Calculated properties

Calculations on Pd8Al2Sb (C2/m) with GGA-PBEsol yield a mean density of states in a window of roughly ±0.4 eV centred on EF of 0.427 states/eV per atom.
With GGA-PBEsol, we obtain for YSc2Rh3 (P4/mmm, no. 123) a mean density of states in a window of roughly ±0.4 eV centred on EF of 0.453 states/eV per atom.
Calculations on MgLa2Ni4Sb3 (P-4m2, no. 115) with r²SCAN yield a mean density of states in a window of roughly ±0.4 eV centred on EF of 0.560 states/eV per atom.
Calculations on Na substituting for Hf in HfMoCr4 (F-43m) (1 in 4) with HISS yield a mean density of states in a window of roughly ±0.4 eV centred on EF of 0.426 states/eV per atom.
Calculations on Ta8Nb2C7S (C2/m, no. 12) (intermediate pair) with optB88-vdW yield a mean density of states in a window of roughly ±0.4 eV centred on EF of 0.374 states/eV per atom.
Calculations on B incorporated on the C sublattice (site 3 of 4) in ZrTi5C6 (P4/mmm, no. 123) (1 out of 24) with r2SCAN+D3(BJ) yield a mean density of states in a window of roughly ±0.4 eV centred on EF of 0.149 states/eV per atom.
Calculations on Bi incorporated on the As sublattice (next to 6 Nb) in TaNbCAs (P-6m2, no. 187) (1 out of 8) with HSE yield a mean density of states in a window of roughly ±0.4 eV centred on EF of 0.290 states/eV per atom.
Calculations on Mg6Ag5Sn (C2/m, no. 12) with AM05 yield a mean density of states in a window of roughly ±0.4 eV centred on EF of 0.289 states/eV per atom.